Computed values

compound & space group & theory & remark & energy of mixing from Ta2Nb2CN2 and Ta2Nb2SiN2 in the I-4m2 structure [meV/atom] \\
\hline
Nb$_{4}$Ta$_{4}$SiCN$_{4}$ & C222, No. 21 & PBE & doubtful: it includes the strain energy of another functional's geometry & -6.943 \\